Simulation summary

At the r2SCAN with HSE06 band edges level, Co on Sc's site in 2H-CuScO2 (P63/mmc) (in the growth that favours it most) shows a formation energy with Fermi level at valence band top (charge 0) of 0.82 eV, a formation energy with Fermi level at valence band top (charge -1) of 2.05 eV and a formation energy with Fermi level at valence band top (charge -2) of 5.49 eV.

According to r2SCAN with HSE06 band edges, C_i in tetragonal HfO2 (optimal growth conditions for forming the defect) has a formation energy with Fermi level at valence band top (charge +4) of -8.27 eV, a formation energy with Fermi level at valence band top (charge +3) of -3.86 eV, a formation energy with Fermi level at valence band top (charge +1) of 2.85 eV and a formation energy with Fermi level at valence band top (charge 0) of 6.87 eV.

According to r2SCAN with HSE06 band edges, Ga_As in wurtzite GaAs (P63mc) (optimal growth conditions for forming the defect) has a formation energy with Fermi level at valence band top (charge 0) of 1.70 eV, a formation energy with Fermi level at valence band top (charge -1) of 1.85 eV and a formation energy with Fermi level at valence band top (charge -2) of 2.56 eV.

At the r2SCAN with HSE06 band edges level, Mg_Ru in LiMg2RuH7 (P63/mmc) (host decomposition products as atomic reservoirs) shows a formation energy with Fermi level at valence band top (charge +2) of -2.58 eV, a formation energy with Fermi level at valence band top (charge +1) of 0.65 eV and a formation energy with Fermi level at valence band top (charge 0) of 2.92 eV.

According to r2SCAN+rVV10 with HSE06 band edges, Cd_Mg in MgHg2CdTe4 (I-42m) (optimal growth conditions for forming the defect) has a formation energy with Fermi level at valence band top (charge +2) of 0.63 eV and a formation energy with Fermi level at valence band top (charge 0) of -0.03 eV.

At the r2SCAN with HSE06 band edges level, O_P in black ZnP2 (Wyckoff site 4e at 0.08, 0.74, 0.89, growth conditions giving the lowest defect formation energy) shows a formation energy with Fermi level at valence band top (charge +1) of 1.85 eV, a formation energy with Fermi level at valence band top (charge 0) of 2.13 eV and a formation energy with Fermi level at valence band top (charge -1) of 3.13 eV.

At the r2SCAN with HSE06 band edges level, Sb_Sn in foordite SnNb2O6 (optimal growth conditions for forming the defect) (remark: further charges may be stable) shows a formation energy with Fermi level at valence band top (charge +1) of -1.56 eV.

At the r2SCAN with HSE06 band edges level, interstitial S in BaCu4S3 (Cmcm) (in the growth that favours it most) (remark: further charges may be stable; The perfect crystal gains by a distortion that a defect or a carrier set off in another calculation, so it is probably unstable at 0 K, and these numbers are for the undistorted form) shows a formation energy with Fermi level at valence band top (charge 0) of 1.60 eV, a formation energy with Fermi level at valence band top (charge -1) of 3.07 eV and a formation energy with Fermi level at valence band top (charge -2) of 3.99 eV.